{"compound": "AgO", "space_group": "P42/mmc", "method": "MACE-MPA-0 (machine-learned potential)", "remark": "without LO-TO splitting", "maximum zone-center phonon frequency (no LO-TO splitting) [cm⁻¹]": 413}
{"compound": "ordered Cd0.75Hg0.25Se0.625Te0.375", "space_group": "P3m1, No. 156", "method": "MGGAC", "orientationally averaged effective hole mass (harmonic average) [m₀]": 0.327}
{"compound": "GaPdMo", "space_group": "P-6m2, No. 187", "method": "RPA@r2SCAN", "enthalpy of formation [eV/atom]": -0.1}
{"compound": "aluminum tetraoxycarbide", "space_group": "Cmc21, No. 36", "system": "+1% biaxial strain in the (001) plane", "method": "DFT-LDA", "mean high-frequency relative permittivity": 3.359, "mean long-wavelength refractive index": 1.833, "measured": "unstrained Al4CO4 (orthorhombic): refractive index 1.985 (at 589 nm, least principal value)"}
{"compound": "LuBi2O4F", "space_group": "C2/m, No. 12", "method": "BEEF-vdW", "orientationally averaged effective hole mass (harmonic average) [m₀]": 1.161}
{"compound": "Zn5MgS2Se2Te2", "space_group": "P1, No. 1", "method": "GGA-PBEsol", "remark": "doubtful", "mean high-frequency relative permittivity": 7.154, "mean long-wavelength refractive index": 2.675}
{"compound": "CSi7", "space_group": "R3m, No. 160", "method": "GGA-PBEsol", "cell volume per atom [Å3/atom]": 18}
{"compound": "InTl2YCl6", "space_group": "R3, No. 146", "method": "DD-PBE0", "computed lowest direct bandgap [eV]": 5.167}